According to transition-state theory on optB88-vdW//r2SCAN+rVV10, MoCl5 adsorbed on a full inhibitor layer of ethanol (bound by EtOH → C2H5O* + ½ H2; 6.7 per nm²), less one molecule per cell, on bare TiN(100) (1.78 nm² cell, gas at 10 Pa) (remark: not checked against measurements; with estimated vibrations) has a log10 θeq of the intact molecule at 400 °C, neglecting reactions of 0.0.
According to transition-state theory on rev-vdW-DF2//r2SCAN+rVV10, MoCl5 adsorbed on a full inhibitor layer of thiophene (bound by thiophene → C4H4S*; 2.7 per nm²) on bare W(110) (1.48 nm² cell, gas at 10 Pa) (remark: not checked against measurements; the adsorbed precursor is ionized, so this holds only at about one per cell; with estimated vibrations) has a log10 θeq of the intact molecule at 400 °C, neglecting reactions of -2.7.
According to transition-state theory on ωB97M-V//r2SCAN+rVV10, bis(cyclopentadienyl)ruthenium adsorbed on a full inhibitor layer of acetic acid (bound by AcOH + OH* → C2H3O2* + H2O; 3.4 per nm²) on amorphous SiO2 with 4.1 OH/nm² (1.45 nm² slab cell, gas phase at 10 Pa) (remark: not checked against measurements; one patch of a glass that a learned potential made; the slab has a lower form; with estimated vibrations) has a log10 θeq of the intact molecule at 250 °C, neglecting reactions of -6.0.
At the transition-state theory on rev-vdW-DF2//r2SCAN+rVV10 level, RuO4 adsorbed on a full inhibitor layer of acetic acid (bound by AcOH → C2H3O2* + ½ H2; 6.7 per nm²) on clean (111) surface of copper (1.48 nm² slab cell, gas phase at 10 Pa) (remark: not checked against measurements; the adsorbed precursor is ionized, so this holds only at about one per cell; with estimated vibrations) shows a log10 θeq of the intact molecule at 250 °C, neglecting reactions of -5.2.
At the transition-state theory on r2SCAN+rVV10 level, methoxo(methyl)bis(methylcyclopentadienyl)hafnium adsorbed on a full inhibitor layer of acetylacetone (enol) (bound by Hacac + NH2* → C5H7O2* + NH3; 3.4 per nm²) on amorphous Si3N4 with 4.3×10¹⁴ cm⁻² NH2 and 4.3×10¹⁴ cm⁻² NH (1.16 nm² slab cell, gas phase at 10 Pa) (remark: not checked against measurements; one patch of a glass that a learned potential made; the slab has a lower form; with estimated vibrations) shows a log10 θeq of the intact molecule at 250 °C, neglecting reactions of -8.0.
At the transition-state theory on r2SCAN+rVV10 level, HfCl4 adsorbed on a full inhibitor layer of trimethylamine (bound by NMe3 → C3H8N* + ½ H2; 3.2 per nm²) on clean (0001) surface of ruthenium (1.57 nm² slab cell, gas phase at 10 Pa) (remark: not checked against measurements; it binds more strongly between the inhibitors; rates may be too high at low temperature; with estimated vibrations) shows a log10 θeq of the intact molecule at 250 °C, neglecting reactions of -9.1.
At the transition-state theory on HSE06-D3(BJ)//r2SCAN+rVV10 level, HfCl4 adsorbed on a full inhibitor layer of (dimethylamino)trimethylsilane (bound by SiMe3(NMe2) + H* → SiC3H9* + C2H7N; 2.7 per nm²), less one molecule per cell, on amorphous MoO3 slab with a surface OH density of 4.1 per nm², modeling the native oxide on molybdenum (1.46 nm² slab cell, gas phase at 10 Pa) (remark: not checked against measurements; one patch of a glass that a learned potential made; with estimated vibrations) shows a log10 θeq of the intact molecule at 250 °C, neglecting reactions of -2.9.
At the transition-state theory on optB88-vdW//r2SCAN+rVV10 level, hexanethiol adsorbed on clean (110) surface of molybdenum (1.12 nm² slab cell, gas phase at 10 Pa) (remark: not checked against measurements) shows a log10 θeq of the intact molecule at 250 °C, neglecting reactions of 0.0.
According to transition-state theory on r2SCAN+rVV10, H2 adsorbed on a full inhibitor layer of butanethiol (bound by BuSH + OH* → C4H9S* + H2O; 2.7 per nm²) on amorphous TiO2 with 4.1 OH per nm² (1.46 nm² cell, gas at 10 Pa) (remark: this method missed its lab check on layers' densities and losses; one patch of a glass that a learned potential made) has a log10 θeq of the intact molecule at 250 °C, neglecting reactions of -7.6.
According to transition-state theory on HSE06-D3(BJ)//r2SCAN+rVV10, imidazole adsorbed on amorphous Al2O3 with 7.2 OH/nm² (1.11 nm² slab cell, gas phase at 10 Pa) (remark: not checked against measurements; one patch of a glass that a learned potential made; the slab has a lower form) has a log10 θeq of the intact molecule at 250 °C, neglecting reactions of -0.1.
At the transition-state theory on optB88-vdW//r2SCAN+rVV10 level, HfCl4 adsorbed on a full inhibitor layer of ethanol (bound by EtOH + OH* → C2H5O* + H2O; 4.5 per nm²), less one molecule per cell, on hydroxylated monoclinic ZrO2(-111), with 4.5 bridging OH per nm² (1.33 nm² cell, gas at 10 Pa) (remark: not checked against measurements; with estimated vibrations) shows a log10 θeq of the intact molecule at 250 °C, neglecting reactions of 0.0.
At the transition-state theory on optB88-vdW//r2SCAN+rVV10 level, tetrakis(dimethylamido)hafnium adsorbed on a full inhibitor layer of ethanethiol (bound by EtSH + OH* → C2H5S* + H2O; 3.3 per nm²), less one molecule per cell, on amorphous HfO2 with 6.7 OH/nm² (1.19 nm² slab cell, gas phase at 10 Pa) (remark: not checked against measurements; one patch of a glass that a learned potential made; with estimated vibrations) shows a log10 θeq of the intact molecule at 250 °C, neglecting reactions of -1.7.